First-principles data

According to r2SCAN+rVV10, lead-site gallium in I4Na2Pb (Cmmm, orthorhombic) (1 out of 4) has a calculated maximum gap around the Fermi energy of 1.763 eV and a calculated HOMO-LUMO energy gap ΔEHL of 0.258 eV.
According to optB88-vdW, yttrium-site vanadium in CaO4Y2 (Fd-3m, cubic) (1 out of 16) has a calculated maximum gap around the Fermi energy of 2.646 eV and a calculated HOMO-LUMO energy gap ΔEHL of 0.309 eV.
According to DFT (r2SCAN), BaCaRu2O8 (P-1) has a calculated maximum gap around the Fermi energy of 1.116 eV and a calculated HOMO-LUMO energy gap ΔEHL of 1.116 eV.
At the optB88-vdW level, Al5As2GaSb4 (P3m1, trigonal) shows a calculated maximum gap around the Fermi energy of 0.236 eV and a calculated HOMO-LUMO energy gap ΔEHL of 0.236 eV.